{"formula": "W-site Co next to a Se-site O in an unsupported 2H-WSe2 monolayer", "xc": "HSE06", "remark": "a hybrid suits the metal reservoir poorly; a lower bound, as the guest's own compounds aren't counted; not checked against measurements", "defect formation energy (DFE) at q = 0, W-rich, with Co relative to hcp Co and O relative to O2 gas [eV]": 0.70, "defect formation energy (DFE) at q = 0, Se-rich, with Co relative to hcp Co and O relative to O2 gas [eV]": -0.27}
{"formula": "gallium antimonide", "sg": "F-43m", "case": "under a constant hydrostatic pressure of 4 GPa, in tension along [111], other stresses relaxed, stress and strain counted from the hydrostatic state", "xc": "GGA-PBEsol", "true stress σ at a tensile strain of 1% [GPa]": 1.08, "true stress σ at a tensile strain of 2.5% [GPa]": 2.66, "true stress σ at a tensile strain of 5% [GPa]": 5.21, "true stress σ at a tensile strain of 7.5% [GPa]": 7.54, "true stress σ at a tensile strain of 10% [GPa]": 9.59, "true stress σ at a tensile strain of 12.5% [GPa]": 11.3}
{"formula": "unsupported 12-cation-layer (011) slab cleaved from ferroelectric o-Hf0.5Zr0.5O2 (Pca21)", "case": "polar axis c, Hf and Zr in alternate planes, with 3 H2O taken up on each face and 1 × (H⁺ taken off on the positive face and H⁺ added on the negative face) per 37 Å² cell", "xc": "PBEsol on r²SCAN+rVV10 geometries", "remark": "not checked against measurements; the bare film is only metastable", "total adsorption energy E_ads of H2O per cell, referenced to the clean film (negative = exothermic) [eV]": -10.032}
{"formula": "S vacancy with added NH near the interface of amorphous Al2O3 on single-layer MoS2", "case": "1.5 Å into the monolayer MoS2 from interface 1", "xc": "r²SCAN+rVV10", "remark": "one site in one model; not checked against measurements", "passivation reaction energy (negative if exothermic) exchanging atoms with N2 molecules and H2 molecules (Fermi level at mid-gap of monolayer MoS2) [eV]": -2.94, "passivation reaction energy (negative if exothermic) from NH3, releasing H2 (Fermi level at mid-gap of monolayer MoS2) [eV]": -1.95}
{"formula": "o-hafnia", "sg": "Pca2_1", "case": "N-for-O substitution paired with a C-for-O substitution, charge 0, at a 4-fold site of O, C1 symmetry", "xc": "r²SCAN", "C–N bond length at the defect [Å]": 1.456, "total spin moment m_spin [Bohr magnetons]": 1}
{"formula": "Al(C2H5)3 adsorbed on Al-terminated Al3Ta(110) precovered with 5.7 Br per nm²", "case": "1.4 nm² cell", "xc": "rev-vdW-DF2", "remark": "an adsorbed state may be short-lived", "d_min(C–Al), adsorbate C to surface Al [Å]": 2.09, "longest Al-C bond length in the adsorbate [Å]": 2.33, "r_max(C–C), adsorbate-internal bonds [Å]": 1.54}
{"formula": "Pt(cod)* → Pt* + cod* on Pt(111)", "case": "cod: 1,5-cyclooctadiene", "xc": "optB88-vdW//rev-vdW-DF2", "remark": "the same calculation in rev-vdW-DF2 missed its lab check; a much lower path may exist; DFT didn't follow the whole path", "barrier height from the adsorbed reactant to the transition state [eV]": 2.24}
{"formula": "addition channel of the gas-phase RuOF4 + HF reaction leading to Ru(OH)F5", "xc": "ωB97X-D3(BJ)", "remark": "spin-contaminated", "triplet-path activation entropy from the free reactants (298 K, 1 bar) [J/(mol K)]": -124.4, "change in zero-point energy on going from the free reactants to the triplet transition state [kJ mol⁻¹]": -5.8}
{"formula": "Sr-doped rutile TiO2 with 1 Sr replacing Ti and 1 O vacancy per 12 formula units", "case": "lowest arrangement found, stress-free, space group P1, the ideal rutile cell's axes a ≤ b", "xc": "GGA-PBEsol", "remark": "the same calculation in r2SCAN+rVV10 missed its lab check; the rutile cell is probably only metastable; the rutile cell is partly reconstructed; the rutile cell can't hold a distortion that may lower it; the cell is polar, so this may be a frozen ferroelectric's response; undoped rutile TiO2 comes out much too soft", "a-axis soft-mode frequency [cm-1]": 77, "polar soft-mode frequency ω_SM along b [cm-1]": 77, "polar soft-mode frequency ω_SM along c [cm-1]": 77, "ratio of the soft-mode dielectric strength to the ionic permittivity along a": 0.11, "relative weight of the soft mode in the phonon part of the permittivity (E ∥ b)": 0.23, "c-axis soft-mode contribution normalized to the c-axis ionic dielectric constant": 0.12}
{"formula": "Cl-doped GaN (P63mc, 2.78% of N sites substituted, 1.2×10²¹ cm⁻³)", "case": "periodic array of neutral dopants, at the undoped r2SCAN lattice, no spin-orbit coupling", "xc": "TASK on r²SCAN geometries", "remark": "the same calculation in HSE06 missed its lab check", "computed electron-induced band gap change in the pristine host (jellium model, equal carrier density) [eV]": -0.090, "absorption-edge upshift ΔE (undoped host + jellium, same electron concentration n) [eV]": 2.040, "m*_e,opt of the undoped host at matched carrier density with jellium compensation [m₀]": 0.573, "unscreened Drude plasma energy with the dopants replaced by jellium at the same free-electron density [eV]": 2.42}
{"formula": "TiO2(101) (anatase, clean surface)", "case": "F atom (bonded to Si; one of 2 alike) of intact adsorbed SiF4, coverage 0.86 per nm²", "xc": "HSE06 ΔSCF on r²SCAN+rVV10 geometries", "remark": "its lab check passed, but had no case like this; at best metastable, as a reacted form is lower", "F 1s binding energy (referenced to the vacuum level of the adsorbate-free surface, calibrated to one measured line) [eV]": 691.54}
{"formula": "α-Ga2O3 in space group R-3c with Hf on 1.56% of its Ga sites, N(Hf) = 6.5×10²⁰ cm⁻³", "case": "periodic array of neutral dopants, at the undoped r2SCAN lattice, no spin-orbit coupling", "xc": "LAK on r²SCAN geometries", "remark": "not checked against measurements", "dopant scattering strength for electrons 1.04 eV from the band edge at scattering vector 0.59 Å⁻¹, as rms matrix element times cell volume [eV Å³]": 21}
{"formula": "wurtzite gallium(III) nitride", "sg": "P6_3mc", "case": "O-for-N substitution paired with a Cd-for-Ga substitution, charge 0, atom: O with 3 Ga at 1.95 to 1.97 Å and 1 Cd at 2.28 Å, part of the defect", "xc": "PBEsol ΔSCF on r²SCAN geometries", "remark": "such values missed their lab check", "O 1s core-level binding energy shift relative to substitutional O on the N site in charge state +1 [eV]": -0.74}
{"formula": "polar o-Hf0.5Zr0.5O2 with 3.12% of the cations replaced by Sr and 1.56% of the O sites left vacant as compensation", "case": "(001) film at -1% biaxial strain, one quasi-random Zr16Hf15SrO63 cell, uniform polarization reversal through the tetragonal structure", "xc": "LDA", "remark": "not checked against measurements", "polarization switching barrier [meV per formula unit]": 48.7, "total energy change on polarization reversal with the dopant configuration frozen [meV per formula unit]": 30.0, "half the switched polarization along c [μC/cm2]": 52.8}
{"formula": "3C-SiC (F-43m) with Se on 6.25% of the C sites (3.0×10²¹ cm⁻³)", "case": "periodic array of neutral dopants, at the undoped r2SCAN lattice, no spin-orbit coupling", "xc": "TASK on r²SCAN geometries", "remark": "the same calculation in HSE06 missed its lab check", "computed electron-induced band gap change in the pristine host (jellium model, equal carrier density) [eV]": -0.166, "m*_e,opt of the undoped host at matched carrier density with jellium compensation [m₀]": 0.426, "unscreened Drude plasma energy with the dopants replaced by jellium at the same free-electron density [eV]": 4.43}
{"formula": "reaction AlH3(N(CH3)3)* → AlH3* + N(CH3)3* on Al-terminated θ-CuAl2(001) precovered with 2.2 hfac per nm²", "case": "1.83 nm² cell, hfac: hexafluoroacetylacetonate", "xc": "rev-vdW-DF2", "remark": "this method missed its lab check on clean surfaces' barriers; the layer has a lower arrangement that the search missed; the surface itself rearranges; counts from the reactant's rearranged layer; the search may have missed a lower arrangement of the layer; no saddle, and the path may rise further", "E_max(proposed path) − E(gas-phase reactant) [eV]": -1.08}
{"formula": "zinc-blende InP", "sg": "F-43m", "case": "Au on In's site, charge +1, spin 3/2, about Td symmetry, nucleus: P with 4 In at 2.56 Å, 10.54 Å from the atom with the most spin, mean of 12 alike", "xc": "DD-PBE0 on HSE06 geometries", "remark": "the ground state is unsure", "N↑ − N↓ in the atom's Voronoi cell [electrons]": 0.011}
{"formula": "the gas-phase ligand exchange MoCl5 + Al(N(CH3)2)3 → Mo(N(CH3)2)Cl4 + Al(N(CH3)2)2Cl", "xc": "transition-state theory with Eckart tunneling on PBE0-D3(BJ)//ωB97X-D3(BJ)", "remark": "not checked against measurements; in ωB97M-V at 300 °C it's limited by collisions, so only an upper bound; overstated, as the saddle lies below the reactants", "log10 k at 100 °C (high-pressure limit, k in cm³ molecule⁻¹ s⁻¹)": -9.7, "log10 k at 200 °C (high-pressure limit, k in cm³ molecule⁻¹ s⁻¹)": -9.6, "log10 k at 300 °C (high-pressure limit, k in cm³ molecule⁻¹ s⁻¹)": -9.6, "log10 k at 400 °C (high-pressure limit, k in cm³ molecule⁻¹ s⁻¹)": -9.5}
{"formula": "regular As-As bond with 2 added F atoms near the Al2O3/As-terminated In0.5Ga0.5As(001) interface", "case": "1.2 Å into the In0.5Ga0.5As from interface 2, the lower As-terminated (001) face of In0.5Ga0.5As against Al2O3", "xc": "HSE06", "remark": "one site in one model; the passivant doesn't stay bonded at the defect; this method missed its lab check", "isotropic HFCC (75As) of the atom with the largest spin population, charge state -1 [MHz]": 47.9}
{"formula": "reaction Ru(C6H6)(chd)(g) + 3 [AlH(CH3)2]2(g) → RuAl6(s) + 2 C6H6(g) + H2(g) + 6 CH3(g) + 6 CH4(g)", "case": "chd: 1,3-cyclohexadiene", "xc": "ωB97M(2) with measured sublimation enthalpies and rev-vdW-DF2's formation energy of the solid", "remark": "the same calculation in ωB97M-V missed its lab check", "change in enthalpy on reaction, ΔH, at 298 K [eV]": 6.37}
{"formula": "ZrN", "sg": "Fm-3m", "case": "Bi on N's site, rich limits set by the pure elements or spontaneous vacancies, ignoring other compounds", "xc": "r²SCAN", "remark": "not checked against measurements", "dissolution energy of Bi from bulk Bi (Zr-rich) [eV]": 7.97, "dissolution energy of Bi from bulk Bi (N-rich) [eV]": 10.18}
{"formula": "F migration along the N-terminated Rh(111)/TiN(111) coincidence interface", "case": "matched at 16:13 surface cells, rotated by 13.9°, TiN strained by -0.4% and -0.4%", "xc": "r²SCAN", "remark": "this method missed its lab check; an idealized interface; metastable, as the host can rebuild around the defect; some host atoms leave their sites in the lowest form", "relative energy of interstitial F, referenced to the most stable F state there [eV]": 1.81}
{"formula": "(0001) face of beta-Si3N4 carrying 6.0 NH2 sites and 6.0 NH sites per nm²", "case": "band of the rock of CH3 bonded to C (mixed with the rock of CH2 bonded to C and N; the lower in wavenumber of 2 such; 2 modes per cell) at the reacting site after the step N-H* + Hf(NEtMe)4 → N-Hf(NEtMe)3* + HNEtMe, 1.5 nm² cell", "xc": "GGA-PBEsol", "remark": "not checked against measurements; the product may have lower forms", "IR band intensity per simulation cell (electric field along the surface normal) [km/mol]": 1.5}
{"formula": "non-crystalline Ga-Zn oxide of metal composition Ga:Zn = 5:1", "case": "Ga atom (bonded to 4 O; 3.80 Å from the defect) at an O vacancy holding one H (charge -1; as H on metal; the missing O was bonded to 2 Ga and 1 Zn; nearest metals Ga at 1.4 Å, Ga at 1.8 Å, Zn at 2.8 Å, Ga at 3.2 Å and Ga at 3.3 Å)", "xc": "LAK on r²SCAN geometries", "remark": "such values missed their lab check; a learned potential made the glass; metals trap two of the electrons", "⁷¹Ga C_Q [MHz]": 19.3}